DFT results

With r²SCAN+rVV10, we obtain for Hf0.5Zr0.5O2 + 6.25 at.% La + 3.12 at.% W (cation basis), orthorhombic Pbca, antipolar (zero pressure, one Zr15Hf14La2WO64 SQS) an effective coordination number (ECN) of La of 6.9, an average length of bonds to La of 2.379 Å, an effective coordination number (ECN) of Hf of 6.7, an average length of bonds to Hf of 2.136 Å, an effective coordination number (ECN) of Zr of 6.8 and an average length of bonds to Zr of 2.150 Å.